Simulation summary

- Mo(N(CH3)2)3 adsorbed on Si-terminated tetragonal MoSi2(112) precovered with 15.7 Si per nm², 1.65 nm² surface supercell: rev-vdW-DF2 (remark: the surface itself rearranges; an adsorbed state may be short-lived; the search may have missed a lower arrangement of the layer; the layer is metastable) minimum bond length from adsorbed-species molybdenum to surface silicon 2.38 angstrom, minimum bond length from adsorbed-species nitrogen to surface silicon 1.82 angstrom, longest Mo-N bond length in the adsorbate 2.48 angstrom, C–N bond distance in the adsorbate 1.47 angstrom